First-principles data

| Formula | Space group | Method | Hole-band spin splitting [meV] | Linear-in-k valence-band spin-splitting parameter [eV Å] | Conduction-band spin splitting [meV] | CB spin-splitting coefficient α [eV Å] |
|---|---|---|---|---|---|---|
| CdICl2 | P-1, triclinic | r²SCAN + spin-orbit coupling | 0.00 | 0.00 | 0.00 | 0.00 |